Computed values

| Formula | Functional | Volume per atom [Å^3/atom] |
|---|---|---|
| perovskite rubidium cobalt trifluoride | revPBE | 15.3 |